Simulation summary

| Formula | Space group | System | Theory | Remark | Result |
|---|---|---|---|---|---|
| one Cu atom on free-standing graphene with a divacancy whose 4 rim atoms each carry one H | - | where it lands | r2SCAN+rVV10 | this method missed its lab check | absolute out-of-plane displacement from the sheet mid-plane 2.28 Å |
| surface-hydroxylated (0001) α-Al$_{2}$O$_{3}$ (areal density of bridging OH = 15.3 nm⁻²) | - | Cl atom (in Cl3Si; bonded to Si; accepting an H bond from O; one of 3 alike) of the adsorbed product of the step O-H* + SiCl4 → O-SiCl3* + HCl, adsorbate coverage of 0.73 per nm² | r2SCAN on r2SCAN+rVV10 geometries | the product may have lower forms | initial-state Bader charge of Cl (no core hole) -0.75 e; net Bader charge of the core-ionized chlorine atom, core-hole charge included 0.02 e; change in adsorbate Bader electron population from the ground state to the core-hole state (overestimates electron transfer) 0.14 |
| a-Si$_{3}$N$_{4}$ with 4.3 NH$_{2}$/nm² and 4.3 NH/nm² | - | reaction N-[C3H7Cl2Si]* + MoO2Cl2 → N-MoOCl2(O[C3H7Cl2Si])* at a full inhibitor layer of trichloro(propyl)silane (bound by Si(nPr)Cl3 + H* → SiC3H7Cl2* + HCl; 2.6 per nm²), 1.16 nm² supercell | HSE06-D3(BJ)//r2SCAN+rVV10 | not checked against measurements; its edge-sharing tetrahedra may be unusually reactive; one patch of a glass that a learned potential made; the slab has a lower form | ΔE, separated reactants → adsorbed products -0.28 eV |
| wurtzite AlN | P63mc | interstitial H next to interstitial N, charge -1, spin 1/2, about Cs symmetry, nucleus: Al with 4 N at 1.76 to 1.92 Å, 1.76 Å from the atom with the most spin | HSE06 | this charge is never the stable one; the isotropic part lacks core polarization | ²⁷Al Fermi contact coupling A$_{iso}$ -26.4 MHz; axial hyperfine coupling constant b of ²⁷Al with A∥ = a + 2b 2.85 MHz |
| α-cristobalite SiO2(101) with 4.9 single silanols per nm² | - | reaction O-MoCl3(OH)* + H2O → O-MoCl2(OH)2* + HCl (co-reactant's ligand exchange; following O-H* + MoCl5 → O-MoCl4* + HCl and then O-MoCl4* + H2O → O-MoCl3(OH)* + HCl; the grafted Mo is bonded to one O of the surface), 1.63 nm² cell | transition-state theory on HSE06-D3(BJ)//r2SCAN+rVV10 | r2SCAN+rVV10 missed its lab check on barriers; the products lie above the transition state | log rate (base 10, s⁻¹ per free site) with the gas at 1 Torr as the initial state, at 200 °C 2.0; log rate (base 10, s⁻¹ per free site) with the gas at 1 Torr as the initial state, at 300 °C 1.9; log rate (base 10, s⁻¹ per free site) with the gas at 1 Torr as the initial state, at 400 °C 1.8; common logarithm of the rate constant in s⁻¹ for the adsorbed reactant to cross the barrier at 100 °C 0.8; common logarithm of the rate constant in s⁻¹ for the adsorbed reactant to cross the barrier at 200 °C 3.1; common logarithm of the rate constant in s⁻¹ for the adsorbed reactant to cross the barrier at 300 °C 4.6 |
| InGaZnO$_{4}$ in a low-density amorphous state at 5.53 g/cm³ | - | In atom (bonded to 5 O and 1 H; to 6 O without the defect; 1.97 Å from the defect) at an O vacancy holding one H (charge -1; as H on metal; the missing O was bonded to 3 In and 1 Zn; nearest metals In at 1.7 Å, Zn at 2.0 Å, In at 2.5 Å, In at 2.7 Å and In at 2.8 Å) | r²SCAN | not checked against measurements; a learned potential made the glass; it may ionize in a larger cell; metals trap two of the electrons, and in HSE06 such forms are almost never as stable as charge +1; without the cell's charged background, about 0.2 eV higher per unit of positive charge; with the core hole its sign may differ | initial-state In 1s core-level shift (CLS) from the mean In binding energy in the defect-free film -0.29 eV; initial-state contribution to the In 1s binding energy shift, referenced to the same atom with no defect present 0.08 eV |
| Cl⁻ production by DEA to gas-phase GeH$_{2}$Cl$_{2}$ with GeH$_{2}$Cl as the neutral fragment | - | - | r2SCAN-D4//ωB97X-D3(BJ) | not checked against measurements | thermochemical threshold at 0 K 0.45 eV |
| acac ligand loss from Al(C$_{2}$H$_{5}$)$_{2}$(acac)* to give Al(C$_{2}$H$_{5}$)$_{2}$* and acac* on Al$_{3}$Sc(111) with Al/Sc termination | - | acac: acetylacetonate | harmonic transition-state theory on optB88-vdW//rev-vdW-DF2 | the same calculation in rev-vdW-DF2 missed its lab check on barriers; DFT didn't follow the whole path | log10(k$_{f}$/s⁻¹) at 200 °C 8.5; log10(k$_{f}$/s⁻¹) at 300 °C 9.3; log10(k$_{f}$/s⁻¹) at 400 °C 9.9; base-10 logarithm of the per-site reverse rate constant in s⁻¹ at 300 °C and unit coverages 6.6; log10 of the reactive sticking coefficient at 300 °C 0.0 |